DFT results

* ZnO, P-on-O substitution (PO), net spin 1 μB at charge +2 and 0 μB at charge +1: DD-r2SCAN (remark: one charge is never the lowest (negative U); such barriers missed their lab check, and real ones can be far lower) ΔEb for electron capture, q = +2 (classical, from potential energy curves along the configuration coordinate) 0.25 eV, Marcus barrier height for electron trapping at the defect with charge +2 0.17 eV, hole capture barrier from Marcus theory (initial charge state +1) 0.13 eV
* added Mo atom in a-GeSe, mean over cells' lowest sites: r2SCAN+rVV10 on r2SCAN geometries (remark: not checked against measurements; a learned potential made the glass; an electronic state is unsure; inside a band) (5+/6+) transition level above the valence band -0.55 eV
* amorphous In-Ga-Zn oxide (In:Ga:Zn = 2:1:1), O atom (neighbours Zn at 1.97 Å (which has 4 O), In at 2.09 Å (5 O), In at 2.16 Å (4 O), In at 2.39 Å (6 O); 3.8 Å from the defect) at an O vacancy (charge +1; the missing O was bonded to 2 In, 1 Ga and 1 Zn; nearest metals Ga at 2.2 Å, Zn at 2.2 Å, In at 2.4 Å, In at 2.7 Å and In at 3.2 Å): LAK on r2SCAN geometries (remark: a learned potential made the glass; this form is never the stable one in HSE06) s-orbital spin population in the atom's PAW sphere 0.012 electrons, spin-up minus spin-down p occupancy of the atom's PAW sphere 0.113 electrons
* alpha-cristobalite SiO₂ (101) surface carrying 4.9 × 10¹⁴ single silanols/cm², band of the rock of CH2 bonded to two C (mixed with the bend of CH bonded to two C and Ir; the higher in wavenumber of 2 such; one mode per cell) at the reacting site after the step O-H* + Ir(MeCp)(chd) → O-Ir(chd)* + MeCpH (chd = 1,3-cyclohexadiene), 1.6 nm² cell: rev-vdW-DF2 (remark: such values missed their lab check in r2SCAN+rVV10; the product may have lower forms) vibrational frequency in the harmonic approximation 1008 cm⁻¹
* C (space group Fd-3m), Li on C's site, charge -2, spin 1/2, about C3v symmetry, nucleus: C with 3 C at 1.49 Å and 1 Li at 1.86 Å, with the most spin: DD-PBE0 on HSE06 geometries isotropic HFCC for ¹³C 156 MHz, ¹³C anisotropic hyperfine parameter b (A∥ = a + 2b) 51.6 MHz, Voronoi atomic spin population ρ 0.434 electrons
* Al(Me-amd)Cl2 adsorbed on Al/Ir-terminated IrAl(110), Me-amd: N,N'-dimethylacetamidinate: rev-vdW-DF2 (remark: this method missed its lab check on binding energies) Gibbs free energy change on adsorption (harmonic) at 300 °C and 10 Pa -0.11 eV, Gibbs free energy change on adsorption (harmonic) at 400 °C and 10 Pa 0.23 eV
* the aqueous cleavage of the Si-O bond of Si(CH2CH2CF3)(CH3)2-OSiH3 (a cluster model of a silylated oxide or low-k film) by water (helped by H3PO4), 3 further explicit waters, etchant at 1 mol/L, direct path with no adduct: ωB97M-V/SMD//B3LYP-D4 (remark: this method missed its lab check) Gibbs free energy of the reactant complex relative to the separated reactants at 25 °C 22.5 kJ mol⁻¹, free energy of activation (ΔG‡) measured from the separate reactants for replacing one Si-O bond by a new Si-O bond with 2 hydrogen transfers at 25 °C 102.1 kJ mol⁻¹, Gibbs energy ΔG of the post-reactive complex relative to the reactants at infinite separation (25 °C) 34.7 kJ mol⁻¹
* amorphous In-Ga oxide (In:Ga = 1:5), Ga atom (bonded to 3 O and 1 H; to 4 O without the defect; 1.52 Å from the defect) at an O vacancy holding one H (charge +1; as H on metal; the missing O was bonded to 3 Ga; nearest metals Ga at 1.5 Å, Ga at 1.9 Å, Ga at 3.4 Å, Ga at 3.6 Å and Ga at 3.6 Å): HSE06 on r2SCAN geometries (remark: such values missed their lab check; a learned potential made the glass; includes a lasting rearrangement of the glass) ⁷¹Ga quadrupolar coupling constant C_Q -34.5 MHz
* hexagonal SiC (space group P6₃mc), Al_i at the 90° C-core Shockley partial in the basal plane, 4H polytype, Burgers vector 1/3⟨1-100⟩, line along ⟨11-20⟩, glide plane (0001), core structure: glide set, with the double-period reconstruction, one defect per 12.3 Å of line: DFT-r2SCAN shortest interatomic distance to Al at the core in charge state +1 1.84 Å, Löwdin atomic charge of Al at the dislocation core (defect charge state +1) 0.91 e, distance of the lowest-energy site from the dislocation core centre, charge state +1 1.8 Å, ΔV/V (Voronoi) of its most favorable site in the clean core (q = +1) 1.5 %
* bare Si(111), with adatoms and rest atoms (2×2), Si atom (in C3H9Si; bonded to 3 C, and to Si of the surface) of reacted SiMe3Cl (split into C3H9Si (on Si) and Cl (on Si)), coverage 0.65 per nm²: r2SCAN ΔSCF on r2SCAN+rVV10 geometries (remark: not checked against measurements; the real surface's full reconstruction is left out; other products may be lower) ΔBE(Si 2p3/2) vs. Si bonded to 3 C and 1 Cl in Me3SiCl(g) -2.30 eV, ΔEIS(Si 2p3/2) relative to Si bonded to 3 C and Cl in gaseous SiMe3Cl -0.24 eV, final-state effect in the Si 2p3/2 core-level binding energy shift with respect to Si coordinated to 3 C and Cl in gas-phase TMCS -2.06 eV
* LaAlO₃ glass, one He atom, at one cell's bottleneck, in a ring of 1 Al, 3 La and 4 O atoms, centred 1.21 Å from the nearest atom of the undisturbed glass, closest contact He to O 2.15 Å: r2SCAN+rVV10 (remark: a learned potential made the glass; bonds of the glass change; the top is approximate, as no saddle converged) length of the jump through the saddle point 4.7 Å, net displacement of the most displaced host atom in the barrier-crossing event 0.9 Å, ETS − E(shallower site) for that single hop at coarser settings 0.51 eV, ETS − E(deeper site) for that single hop at coarser settings 1.04 eV
* clean (0001) surface of AlN with aluminum adatoms in a 2×2 pattern, neutral As atom on N's site, 1.00 nm² cell: r2SCAN+rVV10 (remark: includes a rearrangement of the surface) mean length of the As atom's bonds to the host (in the second atomic layer) 2.40 Å, mean length of the As atom's bonds to the host (in the fourth atomic layer) 2.34 Å